Simulation summary

Task: estimate the HSE06 on r2SCAN geometries result for an In atom (bonded to 6 O; 2.95 Å from the defect) at an O vacancy holding one H (charge -1; as H on metal; the missing O was bonded to 2 In and 1 Ga; nearest metals Ga at 2.1 Å, Ga at 2.3 Å, In at 2.6 Å, In at 2.8 Å and In at 3.5 Å) in a-InGaZnO$_4$ (remark: such values missed their lab check, which had only other elements; a learned potential made the glass; it may ionize in a larger cell; metals trap two of the electrons, and in HSE06 such forms are almost never as stable as charge +1).
Answer: ¹¹⁵In nuclear quadrupole coupling constant (C_Q) 182 MHz